Simulation summary

| compound | system | functional | remark | Bader charge on C in the ground state [e] | net Bader charge of the core-ionized carbon atom, core-hole charge included [e] | extra electrons in the adsorbate's Bader volumes with the core hole relative to the ground state (overestimate of charge transfer) | spread of the C 1s initial-state shifts across like atoms (highest minus lowest) [eV] |
|---|---|---|---|---|---|---|---|
| amorphous SiO2 after drying, with 1.4 free OH/nm² and exposed, strained Si centers | C atom (bonded to 3 H and O; one of 3 alike) of intact adsorbed Si(nPr)(OMe)3, 0.69 nm⁻² coverage | r2SCAN on r2SCAN+rVV10 geometries | one small patch, and a learned potential made the glass; the surface is metastable, as it has a lower form | 0.41 | -0.59 | 0.10 | 0.41 |